First-principles data

LDA run on S2 Sc3 [R3̄m] finished: bulk modulus K = 98 GPa
GGA-PBEsol run on Ba1 Ge1 Si2 Zn4 [P4/mmm] finished: bulk modulus K = 72 GPa
r²SCAN run on Au1 Pt2 [P3̄m1] finished: bulk modulus K = 229 GPa
EAM (force field) run on Zr5Ni3 [P4/mmm] finished: bulk modulus K = 118 GPa
PET-OMat-S+D3(BJ) (machine-learned potential) run on BeZnS2 [Pmn21] finished: bulk modulus K = 86 GPa
r²SCAN run on As1 Sc1 Se1 [I4/mmm] finished: bulk modulus K = 90 GPa
GGA-PBEsol run on V4C3 [Cmmm] finished: bulk modulus K = 261 GPa
SevenNet-0 (machine-learned potential) run on Pd2Ni4Zn5Cd [I4/mmm] finished: bulk modulus K = 135 GPa
MACE-MPA-0 (machine-learned potential) run on Br2 Cs2 O1 Rb2 [I4/mmm] finished: bulk modulus K = 13 GPa
GGA-PBEsol run on ordered Sr₀.₇₅Ca₀.₂₅NiC [I4̄2m] finished: bulk modulus K = 95 GPa
MACE-MPA-0 (machine-learned potential) run on Ag2 Cd1 Ge1 Se2 Te2 [C2] finished: bulk modulus K = 37 GPa
PET-MAD-S 1.6+D3(BJ) (machine-learned potential) run on Sc2AsPSe8 [P1] finished: bulk modulus K = 32 GPa
SevenNet-0 (machine-learned potential) run on Ga1 O1 Sc2 Ti1 [P4/mmm] (remark: doubtful: it relaxed to a cell whose proportions differ from the given one's by over 8%) finished: bulk modulus K = 97 GPa
PET-MAD-S 1.6 (machine-learned potential) run on Ag1 Cu2 P1 Te4 [I4̄2m] finished: bulk modulus K = 52 GPa
SG4 run on Hf1 O4 Pt1 [I4₁md] finished: bulk modulus K = 239 GPa
GGA-PBEsol run on C3 Ge4 Si3 Sn2 [P1] (remark: doubtful: it relaxed to a cell whose proportions differ from the given one's by over 8%) finished: bulk modulus K = 90 GPa
HSE run on Ca2MnO3 [P-3m1] finished: bulk modulus K = 128 GPa
PET-OMAD-S+D3(BJ) (machine-learned potential) run on As3 B7 P2 Sb2 [R3m] finished: bulk modulus K = 135 GPa
Stillinger-Weber (force field) run on Hg2Zn3S4Se [R3m] finished: bulk modulus K = 80 GPa
AM05 run on ZnPtAs [F-43m] finished: bulk modulus K = 135 GPa
GGA-PBEsol run on Ru2 Ta5 V3 W2 [I4mm] finished: bulk modulus K = 246 GPa
PET-OMat-S (machine-learned potential) run on Pb1 Se2 Sr1 [R3̄m] finished: bulk modulus K = 43 GPa
GGA-PBEsol run on Li1 Rh1 Sn1 Ti1 [F4̄3m] finished: bulk modulus K = 142 GPa
MACE-MPA-0 (machine-learned potential) run on Co6 Ge2 Si1 Zn3 [Cmmm] finished: bulk modulus K = 184 GPa